Simulation summary

Task: estimate the DFT (LDA) result for the (1 1 1) face of beta-Co (18.0 Å film) (remark: doubtful).
Answer: magnetocrystalline anisotropy (positive for an easy axis) 0.029 meV/atom and magnetocrystalline anisotropy per area of the film (positive for an easy axis) 0.806 mJ/m²

Q: What does DFT-PBEsol give for Zn2Au4FeMn [P4/mmm] (remark: doubtful)?
A: The magnetocrystalline anisotropy (positive for an easy axis) is 0.008 meV/atom and the magnetocrystalline anisotropy per volume (positive for an easy axis) is 0.084 MJ/m³.